DFT results

When KLi<sub>2</sub>AlF<sub>6</sub> (Cmcm) is calculated with r²SCAN, the magnetization M is 0.00 μB/atom.
When YBiO4 (Fddd) (no spin) is calculated with r²SCAN+rVV10, the formation enthalpy is -2.19 eV atom⁻¹.
When ZnBe<sub>3</sub>Se<sub>4</sub> (P-43m) is calculated with r²SCAN, the magnetization M is 0.00 μB/atom.
When GePN<sub>3</sub> (P2<sub>1</sub>) is calculated with r²SCAN, the bulk modulus B is 121 GPa.